Relaxed structures from a DFT study of the etch step (*Cl)2(*PH)GaCl → the surface without it + GaCl3(g) (GaCl3 leaving; once the site has reacted with 3 HCl) on bare GaP(110)

They can include metastable forms and reference structures, such as a clean host or a free molecule. Learned potentials proposed many of the starting structures, and made any amorphous part.

A slab (Cl2Ga30H2P30), relaxed in r2SCAN+rVV10 with the first 24 atoms held:
64
Lattice="11.5331 0 0 0 10.8735 0 0 0 22.5" pbc="T T F"
P 1.923 1.507 6
P 5.767 1.509 6
P 9.61 1.507 6
P 1.922 6.945 6.001
P 5.767 6.945 6
P 9.611 6.945 6.001
Ga 0 0.376 6.609
Ga 3.845 0.375 6.609
Ga 7.688 0.375 6.609
Ga 0 5.812 6.609
Ga 3.845 5.813 6.609
Ga 7.689 5.813 6.609
Ga 1.923 2.694 8.055
Ga 5.767 2.695 8.055
Ga 9.611 2.694 8.055
P 0 4.058 8.123
P 3.844 4.06 8.124
P 7.689 4.06 8.124
Ga 1.922 8.131 8.055
Ga 5.767 8.131 8.055
Ga 9.611 8.131 8.055
P 0 9.496 8.125
P 3.844 9.496 8.125
P 7.689 9.496 8.125
P 1.943 1.335 10.012
P 5.745 1.335 10.012
P 9.611 1.361 10.047
Ga 0.01 5.463 10.034
Ga 3.844 5.481 10.02
Ga 7.679 5.464 10.035
P 9.611 6.819 10.03
Ga 0.006 10.867 10.049
Ga 7.683 10.866 10.049
P 1.926 6.849 10.066
P 5.763 6.85 10.066
Ga 3.844 10.76 10.153
Ga 1.933 2.767 11.858
Ga 5.756 2.767 11.858
P 3.844 4.099 11.919
P 0.041 9.428 11.945
P 7.647 9.428 11.945
Ga 9.61 2.705 11.995
P 7.699 4.079 11.957
P 11.522 4.079 11.956
Ga 9.611 8.109 12.02
Ga 2.081 8.152 12.096
Ga 5.607 8.152 12.096
P 3.844 9.687 12.219
Ga 7.829 0.222 13.476
Ga 11.392 0.222 13.476
Ga 0.028 5.838 13.49
Ga 7.66 5.838 13.491
Ga 3.845 5.59 13.727
P 1.776 1.524 13.895
P 5.912 1.524 13.894
P 9.611 1.51 14.114
P 1.95 6.905 14.119
P 5.738 6.905 14.12
P 9.61 6.942 14.074
H 1.176 2.521 14.703
H 6.512 2.521 14.703
Ga 3.844 1.503 15.006
Cl 3.845 3.816 15.525
Cl 3.845 0.458 16.868

A slab (Cl2Ga30H2P30), relaxed in r2SCAN+rVV10 with the first 24 atoms held:
64
Lattice="11.5331 0 0 0 10.8735 0 0 0 22.5" pbc="T T F"
P 1.923 1.507 6
P 5.767 1.509 6
P 9.61 1.507 6
P 1.922 6.945 6.001
P 5.767 6.945 6
P 9.611 6.945 6.001
Ga 0 0.376 6.609
Ga 3.845 0.375 6.609
Ga 7.688 0.375 6.609
Ga 0 5.812 6.609
Ga 3.845 5.813 6.609
Ga 7.689 5.813 6.609
Ga 1.923 2.694 8.055
Ga 5.767 2.695 8.055
Ga 9.611 2.694 8.055
P 0 4.058 8.123
P 3.844 4.06 8.124
P 7.689 4.06 8.124
Ga 1.922 8.131 8.055
Ga 5.767 8.131 8.055
Ga 9.611 8.131 8.055
P 0 9.496 8.125
P 3.844 9.496 8.125
P 7.689 9.496 8.125
P 5.774 1.357 10.032
P 9.62 1.367 10.049
Ga 3.836 5.446 10.043
Ga 7.701 5.453 10.042
Ga 11.516 5.451 10.031
P 1.914 6.818 10.043
P 5.766 6.813 10.042
P 9.613 6.839 10.039
Ga 7.702 10.864 10.046
Ga 3.835 0.008 10.057
P 1.92 1.378 10.057
Ga 0.012 10.857 10.065
Ga 5.76 2.775 11.907
P 3.836 4.086 11.939
P 11.519 4.08 11.932
P 3.845 9.419 11.911
P 7.678 9.439 11.944
Ga 1.922 2.731 12.012
Ga 9.618 2.696 12.02
P 7.708 4.08 11.963
P 0.042 9.482 12.003
Ga 1.93 8.037 12.094
Ga 5.757 8.042 12.079
Ga 9.641 8.117 12.054
H 3.818 10.217 13.081
Ga 0.015 0.34 13.549
Ga 7.827 0.252 13.473
Ga 0.022 5.782 13.516
Ga 7.692 5.825 13.514
Ga 3.868 5.554 13.767
P 5.871 1.488 13.908
P 9.616 1.507 14.105
P 1.951 6.872 14.133
P 5.761 6.908 14.125
P 9.631 6.936 14.101
P 1.608 1.873 14.167
H 6.48 2.46 14.737
Ga 3.718 1.581 15.009
Cl 4.04 3.937 15.54
Cl 3.962 0.602 16.902

A slab (Cl2Ga30H2P30), relaxed in r2SCAN+rVV10 with the first 24 atoms held:
64
Lattice="11.5331 0 0 0 10.8735 0 0 0 25" pbc="T T F"
P 1.923 1.507 6
P 5.767 1.509 6
P 9.61 1.507 6
P 1.922 6.945 6.001
P 5.767 6.945 6
P 9.611 6.945 6.001
Ga 0 0.376 6.609
Ga 3.845 0.375 6.609
Ga 7.688 0.375 6.609
Ga 0 5.812 6.609
Ga 3.845 5.813 6.609
Ga 7.689 5.813 6.609
Ga 1.923 2.694 8.055
Ga 5.767 2.695 8.055
Ga 9.611 2.694 8.055
P 0 4.058 8.123
P 3.844 4.06 8.124
P 7.689 4.06 8.124
Ga 1.922 8.131 8.055
Ga 5.767 8.131 8.055
Ga 9.611 8.131 8.055
P 0 9.496 8.125
P 3.844 9.496 8.125
P 7.689 9.496 8.125
P 1.943 1.335 10.012
P 5.745 1.335 10.012
P 9.611 1.361 10.047
Ga 0.01 5.463 10.034
Ga 3.844 5.481 10.02
Ga 7.679 5.464 10.035
P 9.611 6.819 10.03
Ga 0.006 10.867 10.049
Ga 7.683 10.866 10.049
P 1.926 6.849 10.066
P 5.763 6.85 10.066
Ga 3.844 10.76 10.153
Ga 1.933 2.767 11.857
Ga 5.756 2.767 11.857
P 3.844 4.099 11.919
P 0.041 9.428 11.945
P 7.647 9.428 11.945
Ga 9.611 2.705 11.994
P 7.699 4.079 11.957
P 11.522 4.079 11.956
Ga 9.611 8.108 12.02
Ga 2.081 8.152 12.096
Ga 5.607 8.152 12.096
P 3.844 9.687 12.219
Ga 7.83 0.222 13.476
Ga 11.392 0.222 13.476
Ga 0.028 5.838 13.49
Ga 7.66 5.839 13.491
Ga 3.845 5.589 13.727
P 1.776 1.524 13.895
P 5.912 1.524 13.894
P 9.611 1.51 14.114
P 1.951 6.904 14.119
P 5.738 6.905 14.12
P 9.611 6.942 14.074
H 1.176 2.521 14.703
H 6.512 2.52 14.703
Ga 3.844 1.501 15.004
Cl 3.845 3.816 15.524
Cl 3.845 0.455 16.866

A slab (Cl3Ga30H3P30), relaxed in r2SCAN+rVV10 with the first 24 atoms held:
66
Lattice="11.5331 0 0 0 10.8735 0 0 0 25" pbc="T T F"
P 1.923 1.507 6
P 5.767 1.509 6
P 9.61 1.507 6
P 1.922 6.945 6.001
P 5.767 6.945 6
P 9.611 6.945 6.001
Ga 0 0.376 6.609
Ga 3.845 0.375 6.609
Ga 7.688 0.375 6.609
Ga 0 5.812 6.609
Ga 3.845 5.813 6.609
Ga 7.689 5.813 6.609
Ga 1.923 2.694 8.055
Ga 5.767 2.695 8.055
Ga 9.611 2.694 8.055
P 0 4.058 8.123
P 3.844 4.06 8.124
P 7.689 4.06 8.124
Ga 1.922 8.131 8.055
Ga 5.767 8.131 8.055
Ga 9.611 8.131 8.055
P 0 9.496 8.125
P 3.844 9.496 8.125
P 7.689 9.496 8.125
Ga 3.846 0.016 10.027
Ga 7.695 0.001 10.05
Ga 11.529 0.001 10.05
P 9.612 1.376 10.045
Ga 3.847 5.451 10.043
P 1.912 6.814 10.038
P 5.778 6.817 10.041
P 9.612 6.819 10.049
P 1.923 1.375 10.051
P 5.769 1.375 10.052
Ga 7.693 5.43 10.057
Ga 11.53 5.427 10.057
P 3.846 9.419 11.836
Ga 9.613 2.682 12.025
Ga 1.982 2.761 11.969
Ga 5.708 2.762 11.968
P 0.001 4.043 11.99
P 7.69 4.042 11.99
P 3.845 4.154 11.977
Ga 9.613 8.123 12.047
P 0.017 9.487 11.962
P 7.677 9.487 11.963
Ga 1.922 8.065 12.067
Ga 5.769 8.066 12.07
H 3.841 10.24 12.98
Ga 7.78 0.284 13.536
Ga 11.447 0.283 13.536
Ga 0.019 5.827 13.501
Ga 7.672 5.823 13.5
Ga 3.845 5.638 13.846
P 1.885 1.472 14.012
P 5.808 1.473 14.012
P 9.613 1.52 14.142
P 9.611 6.936 14.083
P 1.906 6.954 14.1
P 5.786 6.952 14.101
H 1.364 2.467 14.872
H 6.326 2.467 14.874
Ga 3.848 0.757 15.27
Cl 3.855 9.47 15.424
Cl 3.846 4.164 15.493
Cl 3.84 1.485 17.282

A slab (Cl3Ga30H3P30), relaxed in r2SCAN+rVV10 with the first 24 atoms held:
66
Lattice="11.5331 0 0 0 10.8735 0 0 0 25" pbc="T T F"
P 1.923 1.507 6
P 5.767 1.509 6
P 9.61 1.507 6
P 1.922 6.945 6.001
P 5.767 6.945 6
P 9.611 6.945 6.001
Ga 0 0.376 6.609
Ga 3.845 0.375 6.609
Ga 7.688 0.375 6.609
Ga 0 5.812 6.609
Ga 3.845 5.813 6.609
Ga 7.689 5.813 6.609
Ga 1.923 2.694 8.055
Ga 5.767 2.695 8.055
Ga 9.611 2.694 8.055
P 0 4.058 8.123
P 3.844 4.06 8.124
P 7.689 4.06 8.124
Ga 1.922 8.131 8.055
Ga 5.767 8.131 8.055
Ga 9.611 8.131 8.055
P 0 9.496 8.125
P 3.844 9.496 8.125
P 7.689 9.496 8.125
Ga 11.521 0.017 10.042
P 1.95 1.335 10.017
P 5.763 1.354 10.024
P 9.597 1.373 10.047
Ga 3.866 5.464 10.027
Ga 11.508 5.466 10.035
P 1.922 6.814 10.03
P 9.587 6.817 10.038
Ga 7.67 5.431 10.057
P 5.77 6.838 10.059
Ga 3.876 10.784 10.137
Ga 7.68 10.854 10.055
Ga 1.966 2.783 11.85
P 3.902 4.069 11.927
P 11.524 4.076 11.933
Ga 2.086 8.264 11.898
P 0.011 9.437 11.93
Ga 5.775 2.626 12.009
Ga 9.605 2.684 12.024
P 7.681 4.051 11.992
Ga 9.59 8.092 12.037
Ga 5.642 8.183 12.044
P 7.659 9.461 11.969
P 3.861 9.697 12.189
Ga 11.243 0.178 13.507
Ga 7.601 0.336 13.469
Ga 7.68 5.814 13.513
Ga 4.003 5.589 13.68
Ga 11.441 5.601 13.702
P 1.958 6.761 13.733
P 1.615 1.589 13.91
P 5.635 1.37 14.01
H 0.472 2.439 13.976
P 9.494 1.474 14.12
P 9.607 6.946 14.116
P 5.787 6.969 14.11
H 6.35 2.382 14.723
H 1.975 7.552 14.905
Cl 3.839 4.18 15.693
Ga 1.999 2.864 15.823
Cl 0.28 4.404 15.837
Cl 2.01 1.933 17.734

A slab (Ga29H3P30), relaxed in r2SCAN+rVV10 with the first 24 atoms held:
62
Lattice="11.5331 0 0 0 10.8735 0 0 0 25" pbc="T T F"
P 1.923 1.507 6
P 5.767 1.509 6
P 9.61 1.507 6
P 1.922 6.945 6.001
P 5.767 6.945 6
P 9.611 6.945 6.001
Ga 0 0.376 6.609
Ga 3.845 0.375 6.609
Ga 7.688 0.375 6.609
Ga 0 5.812 6.609
Ga 3.845 5.813 6.609
Ga 7.689 5.813 6.609
Ga 1.923 2.694 8.055
Ga 5.767 2.695 8.055
Ga 9.611 2.694 8.055
P 0 4.058 8.123
P 3.844 4.06 8.124
P 7.689 4.06 8.124
Ga 1.922 8.131 8.055
Ga 5.767 8.131 8.055
Ga 9.611 8.131 8.055
P 0 9.496 8.125
P 3.844 9.496 8.125
P 7.689 9.496 8.125
Ga 0.001 0.013 10.044
P 5.757 1.349 10.024
P 1.943 1.359 10.034
P 9.603 1.377 10.044
Ga 3.862 5.45 10.033
Ga 7.678 5.45 10.041
Ga 11.523 5.452 10.03
P 1.925 6.809 10.032
P 9.605 6.826 10.047
Ga 7.684 10.866 10.05
P 5.767 6.839 10.064
Ga 3.851 10.795 10.135
P 0.008 4.03 11.921
P 3.86 4.012 11.931
Ga 2.043 8.291 11.875
Ga 1.933 2.627 12.031
Ga 5.778 2.617 12.013
Ga 9.593 2.693 12.025
P 7.669 4.056 11.952
Ga 5.646 8.229 12.018
Ga 9.608 8.167 12.01
P 0.011 9.508 11.974
P 7.666 9.499 11.985
P 3.846 9.694 12.192
Ga 11.356 5.728 13.44
Ga 7.719 0.397 13.484
Ga 11.498 0.413 13.466
Ga 4.038 5.709 13.451
Ga 7.67 5.811 13.456
P 1.931 6.718 13.746
P 1.95 1.396 14.04
P 5.724 1.38 14.02
P 9.608 1.531 14.102
P 5.79 6.977 14.111
P 9.576 6.97 14.1
H 1.236 2.441 14.712
H 6.425 2.43 14.697
H 1.938 7.56 14.879
